Task: estimate the PBEsol result for TiP-type hafnium monophosphide.
Answer: density of states within about 0.2 eV of the Fermi level 0.242 states/eV per atom

Task: estimate the r2SCAN result for rhombohedral Ti<sub>2</sub>LiIO<sub>6</sub> (R3).
Answer: calculated band gap 0.62 eV